DFT results

formula; symmetry; case; functional; remark; result
4H-SiC; P63mc; P on the C site adjacent to a C monovacancy, 4H polytype, charge -1, on the C site with 4 Si at 1.88 to 1.90 Å, atom: P with 4 Si at 2.15 to 2.28 Å, part of the defect; r2SCAN ΔSCF; such values missed their lab check, which had only other elements; "P 2p XPS chemical shift vs. P on the Si site (q = +1) -4.25 eV; initial-state term of ΔE_B(P 2p) (reference: P on the Si site, defect charge +1) -3.99 eV; core-hole screening contribution to the P 2p binding-energy shift with respect to substitutional P_Si with charge +1 -0.26 eV"
beta-Si3N4; P63/m; P on Si's site next to P on Si's site, charge -2, atom: P with 4 N at 1.53 to 1.71 Å, part of the defect; HSE06 ΔSCF on r2SCAN geometries; such values missed their lab check, which had only other elements; P 2p XPS chemical shift vs. P on the Si site (q = +1) -2.31 eV
zinc-blende InP; F-43m; vacancy of P next to interstitial H, charge +2, atom: P with 4 In at 2.51 to 2.60 Å, 4.2 Å from the defect; HSE06 ΔSCF on r2SCAN geometries; "such values missed their lab check, which had only other elements; one k-point can split like atoms by about 0.3 eV"; P 2p binding energy shift with respect to the pristine bulk 0.65 eV
GaP; -; P interstitial, charge +1, atom: P with 1 P at 2.19 Å and 3 Ga at 2.35 to 2.45 Å, bonded to the defect's own P; HSE06 ΔSCF on r2SCAN geometries; such values missed their lab check, which had only other elements; P 2p binding energy shift with respect to the pristine bulk 0.72 eV